DFT results

Q: What does DFT-HSE06 give for ordered Rb0.5Li0.5PbCl3 (R3)?
A: The calculated least direct gap is 4.32 eV, the calculated band gap with spin-orbit coupling is 3.16 eV and the calculated least direct gap with spin-orbit coupling is 3.21 eV.

Task: estimate the DFT-r2SCAN result for KAgS2O7 (P-1).
Answer: nearest neighbours (S–O) 1.44 Å, nearest neighbours (Ag–O) 2.37 Å and nearest neighbours (K–O) 2.73 Å

Q: What does DFT-r2SCAN give for Co5Ni2Pt (Pmmn)?
A: The states at the Fermi level is 0.65 per eV per atom.

Q: What does DFT-r2SCAN give for Al2UO6 (C2/m)?
A: The electrons per atom (filled shells, Al 3p) is 0.6, the band centre from the valence band top (filled shells, Al 3p) is -3.70 eV, the electrons per atom (filled shells, U 6d) is 1.6, the band centre from the valence band top (filled shells, U 6d) is -3.78 eV, the electrons per atom (filled shells, U 5f) is 2.4 and the band centre from the valence band top (filled shells, U 5f) is -2.05 eV.

Task: estimate the r²SCAN+SOC result for Ni2Pd6Ag (P-6m2).
Answer: orbital moments (spins along c, Ni) 0.061 μB and orbital moments (spins along a, Ni) 0.069 μB

Task: estimate the DFT-HSE06 result for LaNI (C2/m).
Answer: calculated band gap 1.28 eV

Q: What does r²SCAN+U+rVV10 give for Hg3MnS2F6 (P-3m1)?
A: The electron density of states mass is 0.71 m_e, the effective density of conduction states at 300 K is 1.5e+19 per cm³, the distance to the next conduction band of its spin is 0.50 eV, the distance to the conduction bottom of the other spin is 0.00 eV, the hole mass is 3.8 m_e and the hole density of states mass is 4.2 m_e.

Q: What does DFT-r2SCAN give for Sr2Rh4PtB4 (Fmmm)?
A: The quadrupole coupling size (B) is 0.596 MHz and the highest NQR line (B) is 0.313 MHz.